Simulation summary

crystal; system; theory; smallest bond length d(W–W) [Å]; max. W-W bond distance [Å]; shortest W–C bond length to the adsorbate [Å]; maximum bond length r_max(W–C_ads) [Å]
W(110) (clean surface); "surface W atom (bonded to 10 W, and to 2 C of the adsorbate; 0.1 Å above the adsorbate-free surface's top heavy atom; one of 2 alike) beside intact adsorbed benzaldehyde, at a coverage of 0.88/nm²"; r2SCAN+rVV10; 2.74; 3.20; 2.19; 2.51